First-principles data

bare Mo(110) surface, MoF6 adsorbed on a full inhibitor layer of butanal (bound by butanal → C4H7O* + ½ H2; 5.9 per nm²), less one molecule per cell,, lateral cell area: 1.54 nm² by transition-state theory on optB88-vdW//r2SCAN+rVV10 (remark: not checked against measurements; it binds more strongly between the inhibitors; the adsorbed precursor is ionized, so this holds only at about one per cell; with estimated vibrations) => Arrhenius activation energy of molecular desorption (400 °C) 1.48 eV, log10 of the rate constant of molecular desorption in s⁻¹ (250 °C) 1.0, log10 of the rate constant of molecular desorption in s⁻¹ (400 °C) 4.2, log10 of the rate constant of molecular desorption in s⁻¹ (550 °C) 6.2
OH-terminated a-WO3 (4.1 OH/nm²) as a model for tungsten native oxide, H2O adsorbed on a full inhibitor layer of ethanol (bound by EtOH + OH* → C2H5O* + H2O; 3.4 per nm²), lateral cell area: 1.46 nm² by transition-state theory on HSE06-D3(BJ)//r2SCAN+rVV10 (remark: r2SCAN+rVV10 missed its lab check on layers' densities and losses; one patch of a glass that a learned potential made) => Arrhenius activation energy of molecular desorption (250 °C) 0.38 eV, log10 of the rate constant of molecular desorption in s⁻¹ (150 °C) 12.0, log10 of the rate constant of molecular desorption in s⁻¹ (250 °C) 12.8